DFT-r2SCAN run on AgMnO2 (C2/m), +2% (100) biaxial strain, out-of-plane dimension fixed (remark: not the ground state) finished: mean distance to the nearest neighbour = 1.996 Å, shortest distance from O to its first shell of neighbours = 1.952 Å, longest distance from O to its first shell of neighbours = 2.293 Å
DFT-PBEsol run on Rb2NaZnF6 (I4/mmm), at the lattice parameters of K2NaZnF6 finished: mean distance to the nearest neighbour = 2.160 Å, mean distance from the Rb site to its 12 nearest neighbours = 2.935 Å
DFT-HSE06 run on ordered Sc0.6Al0.4N (R-3m), +3% (0001) biaxial strain, out-of-plane dimension fixed finished: mean distance to the nearest neighbour = 2.184 Å, shortest distance from N to its first shell of neighbours = 2.145 Å, longest distance from N to its first shell of neighbours = 2.246 Å
DFT-r2SCAN run on Rb5CuSb2 (R-3m), at the lattice parameters of K5CuSb2 finished: mean distance to the nearest neighbour = 3.142 Å, mean distance from the Rb site to its first shell of neighbours = 3.810 Å
DFT-r2SCAN run on Na2LiInBr2Cl4 (P1), +1.6% uniaxial strain along [100], other dimensions held finished: mean distance to the nearest neighbour = 2.602 Å, shortest distance from Br to its first shell of neighbours = 2.635 Å, longest distance from Br to its first shell of neighbours = 3.081 Å
DFT-r2SCAN run on MgZr2Rh3 (P4/mmm), at the lattice parameters of MgTi2Rh3 finished: mean distance to the nearest neighbour = 2.664 Å, mean distance from the Zr site to its 8 nearest neighbours = 2.702 Å
r²SCAN+D3(BJ) run on Al2S3 (C2/m), -3% (001) biaxial strain, out-of-plane dimension fixed finished: mean distance to the nearest neighbour = 2.193 Å, shortest distance from S to its first shell of neighbours = 2.154 Å, longest distance from S to its first shell of neighbours = 2.290 Å
DFT-HSE06 run on SrSe2 (C2/c), at the lattice parameters of SrS2 finished: mean distance to the nearest neighbour = 2.600 Å, mean distance from the Se site to its first shell of neighbours = 2.403 Å
DFT-r2SCAN run on Ga2Se2Te (I4_1md), +1% strain along [001], no Poisson relaxation finished: mean distance to the nearest neighbour = 2.458 Å, shortest distance from Se to its first shell of neighbours = 2.431 Å, longest distance from Se to its first shell of neighbours = 2.478 Å
DFT-r2SCAN run on LaZnAl (Imm2), +2% biaxial strain in the (001) plane, other dimensions held finished: mean distance to the nearest neighbour = 2.831 Å, shortest distance from Zn to its first shell of neighbours = 2.643 Å, longest distance from Zn to its first shell of neighbours = 3.017 Å
DFT-r2SCAN run on MgMnPt4Au2N2 (I4/mmm), on the lattice of MgMnNi4Au2N2 finished: mean distance to the nearest neighbour = 2.078 Å, mean distance from the Pt site to its 2 nearest neighbours = 1.920 Å
rVV10 run on IBr (P2_1/c), at the lattice parameters of ICl finished: mean distance to the nearest neighbour = 2.686 Å, mean distance from the Br site to its first shell of neighbours = 2.767 Å
DFT-r2SCAN run on Ti2ZrVGe2 (P-4m2), -1.5% (001) biaxial strain, out-of-plane dimension fixed finished: mean distance to the nearest neighbour = 2.598 Å, shortest distance from Ge to its first shell of neighbours = 2.601 Å, longest distance from Ge to its first shell of neighbours = 2.733 Å
DFT-r2SCAN run on CaHOF (R3m), +1.6% biaxial strain in the (0001) plane, other dimensions held finished: mean distance to the nearest neighbour = 1.539 Å, shortest distance from H to its first shell of neighbours = 0.969 Å, longest distance from H to its first shell of neighbours = 0.969 Å
DFT-r2SCAN run on Sn3SiGe4 (Amm2), +1% biaxial strain in the (100) plane, other dimensions held finished: mean distance to the nearest neighbour = 2.551 Å, shortest distance from Si to its first shell of neighbours = 2.530 Å, longest distance from Si to its first shell of neighbours = 2.621 Å
DFT-PBEsol run on Ag3NbO4 (Imm2), at the lattice parameters of In3NbO4 finished: mean distance to the nearest neighbour = 2.019 Å, mean distance from the Ag site to its first shell of neighbours = 2.382 Å